r2SCAN+rVV10 run on clean Ru(0001), reaction [C5HF6O2]* + Ru(tmm)(CO)3 → [C5HF6O2]Ru(tmm)(CO)2* + CO (Ru(tmm)(CO)3 = tricarbonyl(trimethylenemethane)ruthenium) at a full inhibitor layer of hexafluoroacetylacetone (enol) (bound by Hhfac → C5HO2F6* + ½ H2; 2.5 per nm²), 1.57 nm² cell (remark: not checked against measurements; from a constrained structure, not a true saddle) finished: transition-state energy relative to the separated reactants = 2.73 eV, reaction barrier from the adsorbed state = 3.22 eV
r2SCAN+rVV10 run on amorphous HfO2 with 6.7 OH per 100 Å² of surface, reaction [C6H6N]* + GaMe3 → Me* + [C6H6N]GaMe2 (GaMe3 = trimethylgallium) at a full inhibitor layer of aniline (bound by aniline + OH* → C6H6N* + H2O; 4.2 per nm²), 1.19 nm² cell (remark: not checked against measurements; from a constrained structure, not a true saddle; one patch of a glass that a learned potential made) finished: transition-state energy relative to the separated reactants = 1.15 eV, reaction barrier from the adsorbed state = 1.72 eV
r2SCAN+rVV10 run on amorphous SiO2 with 4.1 OH per 100 Å² of surface, reaction [C6H5O]* + HfCl4 → Cl* + [C6H5O]HfCl3 at a full inhibitor layer of phenol (bound by phenol + OH* → C6H5O* + H2O; 4.1 per nm²), less one molecule per cell,, 1.45 nm² cell (remark: not checked against measurements; an unconfirmed saddle; one patch of a glass that a learned potential made; the slab has a lower form) finished: transition-state energy relative to the separated reactants = 0.70 eV, reaction barrier from the adsorbed state = 1.33 eV
optB88-vdW//r2SCAN+rVV10 run on bare W(110), reaction HfCp2Cl2 → Hf(C5H5)2Cl* + Cl* (HfCp2Cl2 = dichlorobis(cyclopentadienyl)hafnium) at a full inhibitor layer of butanethiol (bound by BuSH → C4H9S* + ½ H2; 6.1 per nm²), less one molecule per cell,, 1.48 nm² cell (remark: not checked against measurements; from a constrained structure, not a true saddle; its electronic state is in doubt; the reference layer relaxed to a lower form) finished: transition-state energy relative to the separated reactants = 0.79 eV, reaction barrier from the adsorbed state = 1.63 eV
r2SCAN+rVV10 run on clean Cu(100), reaction [C4H9S]* + Ru(tmm)(CO)3 → [C4H9S]Ru(tmm)(CO)2* + CO (Ru(tmm)(CO)3 = tricarbonyl(trimethylenemethane)ruthenium) at a full inhibitor layer of butanethiol (bound by BuSH → C4H9S* + ½ H2; 5.9 per nm²), 1.01 nm² cell (remark: not checked against measurements; from a constrained structure, not a true saddle) finished: transition-state energy relative to the separated reactants = 6.08 eV, reaction barrier from the adsorbed state = 6.46 eV
r2SCAN+rVV10 run on clean (100)-oriented TiN surface, reaction MoO2(acac)2 → C10H13MoO6* + H* (by C-H scission, on the surface's metal atoms; MoO2(acac)2 = bis(acetylacetonato)dioxomolybdenum) at a full inhibitor layer of butanethiol (bound by BuSH → C4H9S* + ½ H2; 5.6 per nm²), 1.78 nm² cell (remark: not checked against measurements; from a constrained structure, not a true saddle; the reference layer relaxed to a lower form) finished: transition-state energy relative to the separated reactants = 3.54 eV, transition-state energy difference between the inhibited and uninhibited surfaces (inhibited − uninhibited, each at its best site) = 7.86 eV
r2SCAN+rVV10 run on OH-terminated a-MoO3 (4.1 OH/nm²) as a model for molybdenum native oxide, reaction Ru(tmm)(CO)3 → Ru(tmm)(CO)2* + CO (Ru(tmm)(CO)3 = tricarbonyl(trimethylenemethane)ruthenium) at a full inhibitor layer of butanethiol (bound by BuSH + OH* → C4H9S* + H2O; 4.1 per nm²), 1.46 nm² cell (remark: not checked against measurements; an unconfirmed saddle; one patch of a glass that a learned potential made) finished: transition-state energy relative to the separated reactants = 2.01 eV, reaction barrier from the adsorbed state = 2.76 eV, transition-state energy difference between the inhibited and uninhibited surfaces (inhibited − uninhibited, each at its best site) = 1.22 eV
optB88-vdW//r2SCAN+rVV10 run on disordered RuO2 adlayer on Ru(0001) with surface OH coverage of 3.8 per nm² (model of native RuOx on Ru), reaction Ru(chd)(CO)3 → Ru(CO)3* + chd* (Ru(chd)(CO)3 = tricarbonyl(1,3-cyclohexadiene)ruthenium), 1.57 nm² cell (remark: r2SCAN+rVV10 missed its lab check on barriers; its electronic state is in doubt; one patch of a glass that a learned potential made; the saddle may be that of another motion) finished: transition-state energy relative to the separated reactants = 0.44 eV
HSE06-D3(BJ)//r2SCAN+rVV10 run on clean amorphous Al2O3, reaction [C6H6N]* + Ru(tmm)(CO)3 → [C6H6N]Ru(tmm)(CO)2* + CO (Ru(tmm)(CO)3 = tricarbonyl(trimethylenemethane)ruthenium) at a full inhibitor layer of aniline (bound by aniline → C6H6N* + H*; 2.7 per nm²), 1.11 nm² cell (remark: not checked against measurements; an unconfirmed saddle; one patch of a glass that a learned potential made) finished: transition-state energy relative to the separated reactants = 1.20 eV, reaction barrier from the adsorbed state = 2.28 eV
r2SCAN+rVV10 run on hydroxylated wurtzite ZnO(0001) (5.6 bridging OH/nm²), reaction Ru(EtCp)2 → Ru(EtCp)* + EtCp* (Ru(EtCp)2 = bis(ethylcyclopentadienyl)ruthenium) at a full inhibitor layer of (dimethylamino)trimethylsilane (bound by SiMe3(NMe2) + H* → SiC3H9* + C2H7N; 2.8 per nm²), 1.44 nm² cell (remark: not checked against measurements; from a constrained structure, not a true saddle; other bonds change too; the polar slab has an unscreened field) finished: transition-state energy relative to the separated reactants = 5.14 eV, reaction barrier from the adsorbed state = 5.65 eV, transition-state energy difference between the inhibited and uninhibited surfaces (inhibited − uninhibited, each at its best site) = 4.71 eV
r2SCAN+rVV10 run on clean Mo(110), reaction MoF6 → MoF5* + F* at a full inhibitor layer of aniline (bound by aniline → C6H6N* + ½ H2; 2.6 per nm²), 1.54 nm² cell (remark: not checked against measurements; the inhibitors move aside, over an unknown barrier) finished: transition-state energy relative to the separated reactants = -1.12 eV, transition-state energy difference between the inhibited and uninhibited surfaces (inhibited − uninhibited, each at its best site) = 2.26 eV, reaction energy to the adsorbed products, relative to the separated reactants = -1.96 eV
optB88-vdW//r2SCAN+rVV10 run on clean Ta(110), reaction RuO4 → Ru* + O* + O* + O* + O* (in which further bonds part too), 1.23 nm² cell (remark: r2SCAN+rVV10 missed its lab check on barriers; a higher saddle may lie on the way; a structure isn't fully relaxed; other bonds change too) finished: transition-state energy relative to the separated reactants = -12.89 eV, highest barrier measured from an on-path minimum = 0.00 eV